First-principles data

K7SbS6 in R3 by DFT (r2SCAN) => calculated Kane energy parameter of the lowest vertical band-to-band transition 0.06 eV